DFT results

formula; space group; method; volume per atom [A^3/atom]
CuAl2Se4; P-42m; r2SCAN; 23.4
Pd2Pt6Al; P4_2/mnm; r2SCAN; 14.9
NbCo2B2; P2_1/m; r2SCAN; 9.6
CuZnP; R3m; r2SCAN; 16.1
La2Ir2Zn; Immm; r2SCAN; 22.0
Zr6TaIr5; Cmmm; r2SCAN; 18.0
CuZnW2O8; P1; r2SCAN; 11.0
BaSr2Ge4; Immm; r2SCAN; 28.4
MoRu5Si4; P4/mmm; r2SCAN; 12.8
Cr2Ge2O7; C2/m; r2SCAN+U; 11.4
K3La3PtO8; R-3m; r2SCAN; 18.2
Hf2ON2; P1; r2SCAN; 12.7